I4/mmm Sr2ZnN2(001) on P63mc ZnO(11-20)
functional: r²SCAN+rVV10 with HSE06 band edges
VBO (Sr₂ZnN₂ − ZnO): 1.03 eV
CBO (Sr₂ZnN₂ − ZnO): 0.134 eV

C2/m Y₂Si₂O₇(010)/Fm3̄m ZrO₂(111) interface
functional: r²SCAN+rVV10 with HSE06 band edges
VBO (Y₂Si₂O₇ − ZrO₂): 0.349 eV
CBO (Y₂Si₂O₇ − ZrO₂): 1.97 eV

P4₂/mnm FeF₂(001)/P2₁2₁2₁ BeO₂H₂(001) interface
functional: r²SCAN+rVV10 with HSE06 band edges
VBO (FeF₂ − BeO₂H₂): 2.36 eV
CBO (FeF₂ − BeO₂H₂): -1.54 eV

F4̄3m InP(110)/P6₃/mmc AgAlO₂(101̄0) interface
functional: r²SCAN+rVV10 with HSE06 band edges
VBO (InP − AgAlO₂): 1.38 eV
CBO (InP − AgAlO₂): -0.113 eV

R3̄m GeSb₂Te₄(0001)/I4/mcm KInTe₂(110) interface, lattice match 2
functional: r²SCAN+rVV10 with HSE06 band edges
VBO (GeSb₂Te₄ − KInTe₂): -0.0932 eV
CBO (GeSb₂Te₄ − KInTe₂): -1.48 eV

P6₃/mmc MgMoN₂(0001)/Cmcm Ta₃N₅(001) interface
functional: r²SCAN+rVV10 with HSE06 band edges
VBO (MgMoN₂ − Ta₃N₅): 1.82 eV
CBO (MgMoN₂ − Ta₃N₅): 0.864 eV

P63/mmc MoS2(0001) on P-43m Cu3NbS4(110)
functional: r²SCAN+rVV10 with HSE06 band edges
VBO (MoS₂ − Cu₃NbS₄): -0.323 eV
CBO (MoS₂ − Cu₃NbS₄): -1.46 eV

C2/m Sc₂Si₂O₇(110)/I4̄2d AgGaSe₂(101) interface
functional: r²SCAN+rVV10 with HSE06 band edges
VBO (Sc₂Si₂O₇ − AgGaSe₂): -2.98 eV
CBO (Sc₂Si₂O₇ − AgGaSe₂): 2.02 eV

Fm-3m Li2O(111) on Pnma LaInO3(110)
functional: r²SCAN+rVV10 with HSE06 band edges
VBO (Li₂O − LaInO₃): 0.0645 eV
CBO (Li₂O − LaInO₃): 2.38 eV

Pm3̄m LaAlO₃(100)/P6₃mc GaN(112̄0) interface
functional: r²SCAN+rVV10 with HSE06 band edges
VBO (LaAlO₃ − GaN): -1.98 eV
CBO (LaAlO₃ − GaN): -0.316 eV

Pbam PbZrO3(001) on Fm-3m MgSe(100)
functional: r²SCAN+rVV10 with HSE06 band edges
VBO (PbZrO₃ − MgSe): -1.54 eV
CBO (PbZrO₃ − MgSe): -0.543 eV

F4̄3m NdPdBi(110)/Fd3̄m Ge(110) interface
functional: r²SCAN+rVV10 with HSE06 band edges
remark: 4f levels left out
VBO (NdPdBi − Ge): -0.106 eV
CBO (NdPdBi − Ge): -0.564 eV

I4/mmm Sm₂O₂Te(103)/F4̄3m AlSb(110) interface
functional: r²SCAN+rVV10 with HSE06 band edges
remark: 4f levels left out
VBO (Sm₂O₂Te − AlSb): -1.14 eV
CBO (Sm₂O₂Te − AlSb): -0.671 eV

Pnma SrCO₃(100)/P6₃/mmc WSe₂(0001) interface, lattice match 2
functional: r²SCAN+rVV10 with HSE06 band edges
VBO (SrCO₃ − WSe₂): -2.16 eV
CBO (SrCO₃ − WSe₂): 2.83 eV

I4̄2d AgInTe₂(001)/I4̄2d CuGaSe₂(110) interface
functional: r²SCAN+rVV10 with HSE06 band edges
VBO (AgInTe₂ − CuGaSe₂): 0.262 eV
CBO (AgInTe₂ − CuGaSe₂): -0.305 eV

P4̄m2 Ga₂AsP(001) [zincblende (100)]/I4₁/a SrWO₄(001) interface
functional: r²SCAN+rVV10 with HSE06 band edges
VBO (Ga₂AsP − SrWO₄): 4.49 eV
CBO (Ga₂AsP − SrWO₄): 0.303 eV

I4̄2d CuInTe₂(103)/R3̄m CuInO₂(112̄0) interface
functional: r²SCAN+rVV10 with HSE06 band edges
VBO (CuInTe₂ − CuInO₂): 0.595 eV
CBO (CuInTe₂ − CuInO₂): -0.260 eV

P6₃/mmc MoSe₂(0001)/Pbca PdSe₂(001) interface
functional: r²SCAN+rVV10 with HSE06 band edges
VBO (MoSe₂ − PdSe₂): -0.457 eV

Pm3̄m KHgF₃(100)/P4₂/mnm GeO₂(100) interface
functional: r²SCAN+rVV10 with HSE06 band edges
VBO (KHgF₃ − GeO₂): 1.78 eV
CBO (KHgF₃ − GeO₂): 0.193 eV

P4̄m2 Ga₂AsP(112) [zincblende (110)]/Cmc2₁ Cs₂S₃(010) interface, lattice match 2
functional: r²SCAN+rVV10 with HSE06 band edges
VBO (Ga₂AsP − Cs₂S₃): -0.537 eV
CBO (Ga₂AsP − Cs₂S₃): -1.19 eV

Cmm2 V₂MoO₈(010)/P6₃/mmc MoS₂(0001) interface
functional: r²SCAN+rVV10 with HSE06 band edges
VBO (V₂MoO₈ − MoS₂): -1.93 eV
CBO (V₂MoO₈ − MoS₂): -1.43 eV

P3̄m1 Cs₂PtC₂(101̄0)/F4̄3m BeTe(110) interface
functional: r²SCAN+rVV10 with HSE06 band edges
VBO (Cs₂PtC₂ − BeTe): 2.04 eV
CBO (Cs₂PtC₂ − BeTe): 1.17 eV

F4̄3m YNiSb(110)/Fm3̄m KBr(100) interface
functional: r²SCAN+rVV10 with HSE06 band edges
VBO (YNiSb − KBr): 4.57 eV
CBO (YNiSb − KBr): -0.542 eV

P4̄m2 Ga₂AsP(112) [zincblende (110)]/F4̄3m GaN(110) interface
functional: r²SCAN+rVV10 with HSE06 band edges
VBO (Ga₂AsP − GaN): 1.48 eV
CBO (Ga₂AsP − GaN): 0.233 eV

Fm3̄m K₂PtCl₆(100)/I4̄2d CuInSe₂(110) interface, lattice match 2
functional: r²SCAN+rVV10 with HSE06 band edges
VBO (K₂PtCl₆ − CuInSe₂): -2.30 eV
CBO (K₂PtCl₆ − CuInSe₂): -0.115 eV

R-3m Cs2O(0001) on F-43m GaAs(111)B
functional: r²SCAN+rVV10 with HSE06 band edges
VBO (Cs₂O − GaAs): -0.177 eV
CBO (Cs₂O − GaAs): 0.784 eV

F4̄3m BeTe(110)/Pm3̄m SrZrO₃(100) interface, lattice match 2
functional: r²SCAN+rVV10 with HSE06 band edges
VBO (BeTe − SrZrO₃): 1.83 eV
CBO (BeTe − SrZrO₃): -0.631 eV

P4mm PbTiO₃(100)/I4/mmm Bi₂O₂Se(101) interface
functional: r²SCAN+rVV10 with HSE06 band edges
VBO (PbTiO₃ − Bi₂O₂Se): -0.340 eV
CBO (PbTiO₃ − Bi₂O₂Se): 1.57 eV

F-43m SiGe(110) on I41/amd Mg2NF(101)
functional: r²SCAN+rVV10 with HSE06 band edges
VBO (SiGe − Mg₂NF): 1.40 eV
CBO (SiGe − Mg₂NF): -1.26 eV

Fm3̄m NaI(100)/F4̄3m CdTe(110) interface
functional: r²SCAN+rVV10 with HSE06 band edges
VBO (NaI − CdTe): -1.28 eV
CBO (NaI − CdTe): 1.90 eV

P2₁2₁2₁ ZnO₂H₂(010)/P6₃/mmc MoTe₂(0001) interface
functional: r²SCAN+rVV10 with HSE06 band edges
VBO (ZnO₂H₂ − MoTe₂): -2.30 eV
CBO (ZnO₂H₂ − MoTe₂): 1.41 eV